According to r²SCAN+rVV10, the band of the rock of GeH3 bonded to Ge (2 modes per cell) at the reacting site after the step Ge2H6(g) → Ge2H5* + H* (at the two atoms of one dimer (bare Si and bare Si)) on Si(001)-(2×1) slab with the remaining surface sites passivated by hydrogen (A_cell = 2.4 nm²) (remark: the product may have lower forms) has a harmonic wavenumber of the band's lowest mode of 460 cm-1 and a harmonic wavenumber of the band's highest mode of 466 cm-1.
According to transition-state theory on PBE0-D3(BJ) on r²SCAN+rVV10 geometries, one Ar atom in amorphous-phase InGaZnO4 (remark: not checked against measurements; a learned potential made the glass; uncertain by an order of magnitude or more; a real film may be far more permeable; in some cells the gas only turns or shifts at the saddle, or the barrier is only a lower bound for its path, or a lower path may be missing, or the top is approximate, as no saddle converged, or one of the path's saddles is unconfirmed, so the barrier may be too low) has a log10 of the permeability in mol/(m s Pa) (dilute gas, 25 °C, median over 5 cells) of -86.4, a log10 of the permeability in mol/(m s Pa) (dilute gas, 200 °C, median over 5 cells) of -59.8 and a log10 of the permeability in mol/(m s Pa) (dilute gas, 400 °C, median over 5 cells) of -46.3.